At the r2SCAN+rVV10 with HSE06 band edges level, the 1T-TaS2/1L-BiOCl junction (remark: this method failed a lab check: a barrier's change between two contacts, against spectra) shows an E_F − E_v at the interface of 2.891 eV.

According to r2SCAN with hybrid band edges, the amorphous Ti0.9Be0.1O1.9–GaN interface (remark: a learned potential made the glass) has a hole barrier height of 0.962 eV.

At the r2SCAN with hybrid band edges level, the amorphous Hf0.8Sc0.2O1.38N0.35–GaN interface (remark: a learned potential made the glass) shows a hole barrier height of 0.328 eV.

At the r2SCAN with HSE06 band edges level, crystalline Pb on amorphous HfO2 (remark: a learned potential made the glass; doubtful) shows an E_F − E_v at the interface of 3.856 eV.

According to r2SCAN with HSE06 band edges, the La–amorphous SiO2 interface (remark: a learned potential made the glass; doubtful) has an E_F − E_v at the interface of 6.014 eV.

According to r2SCAN with HSE06 band edges, Ir3Ru on amorphous HfO2 (remark: a learned potential made the glass; doubtful) has an E_F − E_v at the interface of 3.232 eV.

According to r2SCAN with hybrid band edges, amorphous Al0.7Sr0.3O1.35 on 4H-SiC (remark: a learned potential made the glass) has a hole barrier height of 2.615 eV.

At the r2SCAN with HSE06 band edges level, the largely disordered AlCa–amorphous Al2O3 interface, with 4.5 O/nm² at the interface (remark: a learned potential made the glass; doubtful) shows an E_F − E_v at the interface of 5.449 eV.

According to r2SCAN with HSE06 band edges, the largely disordered PbTi–amorphous Al2O3 interface, with 4.5 O/nm² at the interface (remark: a learned potential made the glass; doubtful) has an E_F − E_v at the interface of 4.529 eV.

According to r2SCAN with HSE06 band edges, crystalline MoTiC2 on amorphous ZrO2 with 2 O/nm² between them (remark: a learned potential made the glass; doubtful) has an E_F − E_v at the interface of 4.056 eV.

At the r2SCAN with hybrid band edges level, amorphous Ba0.8Nb0.2O1.11N0.12 on 4H-SiC (remark: a learned potential made the glass) shows a hole barrier height of 1.475 eV.

At the r2SCAN with HSE06 band edges level, the CoTl–amorphous Al2O3 interface (remark: a learned potential made the glass; doubtful) shows an E_F − E_v at the interface of 4.479 eV.

At the r2SCAN+rVV10 with HSE06 band edges level, cubic Bi4Si3O12(100) with an orthorhombic NiGe(001) overlayer (remark: this method failed a lab check: a barrier's change between two metals on one substrate) shows an E_F − E_v at the interface of 2.84 eV.

According to r2SCAN with HSE06 band edges, the crystalline Ta3WC4–amorphous Al2O3 interface, with 4.5 O/nm² at the interface (remark: a learned potential made the glass; doubtful) has an E_F − E_v at the interface of 2.626 eV.

According to r2SCAN with hybrid band edges, the amorphous Nb0.8Ti0.2O1.46N0.63–4H-SiC interface (remark: a learned potential made the glass) has a hole barrier height of 1.013 eV.

According to r2SCAN with HSE06 band edges, the crystalline Zr3TaC4–amorphous Al2O3 interface (remark: a learned potential made the glass; doubtful) has an E_F − E_v at the interface of 4.285 eV.